Calculated properties

Li2SiF6 (P321) by r2SCAN meta-GGA → cell volume per atom 9.6 Å3/atom
Cu4GeO4 (C2/m) by r2SCAN meta-GGA → energy relative to the most stable decomposition products 40 meV per atom, atomisation energy per atom 4.33 eV per atom
InOF (Fddd) by r2SCAN meta-GGA → bulk modulus K 159 GPa
ZrLuO3F (Pc) by r2SCAN meta-GGA → calculated VBM–CBM gap 4.21 eV